{"formula": "Si: silicon with 3 B and 1 Ga added, and 3 Si removed, in charge state −1, structure b163b7", "xc": "r2SCAN", "energy from the start [eV]": -1.02}